{"compound": "GaIn₂P₃", "space_group": "No. 25", "system": "neutral Ga-site vacancy (V_{Ga}), relative to the pure elements, supercell of 24 atoms", "method": "WC", "remark": "doubtful: it includes the strain energy of another functional's geometry", "defect formation energy [eV]": 3.98}
{"compound": "WTi₂", "space_group": "No. 139", "system": "neutral B in an interstitial position (Bᵢ), supercell of 27 atoms, under titanium-rich conditions", "method": "r2SCAN+rVV10+SOC", "remark": "doubtful: it includes the strain energy of another functional's geometry", "defect formation energy [eV]": -0.17}